DFT results

a free-standing (011) film of 8 cation layers cut from monoclinic (P21/c) ZrO2, with 1 H2O taken up on each face per 38 Å² cell
functional: LDA on r2SCAN+rVV10 geometries
remark: not checked against measurements
energy relative to the bulk monoclinic (P21/c) phase and free H2O at 0 K: 215.0 meV per cation

freestanding Hf0.5Zr0.5O2 membrane with (001) faces and 6 cation layers, derived from the antipolar orthorhombic Pbca polymorph, indices in the a, b, c = 10.0, 5.2, 5.1 Å setting, Hf/Zr alternating plane by plane, after adsorption of 2 H2O per side per 53 Å² cell
functional: PBEsol on r2SCAN+rVV10 geometries
remark: not checked against measurements
energy relative to the bulk monoclinic (P21/c) phase and free H2O at 0 K: 164.6 meV per cation
energy of the crystal that it was cut from relative to the bulk monoclinic (P21/c) phase: 41.1 meV per cation